Compound; Symmetry; System; Theory; Remark; ΔE_f [eV]
CrTaSe4; #187; neutral Ta vacancy, 24-atom cell, chemical potentials of the pure elements; rev-vdW-DF2; doubtful; 3.58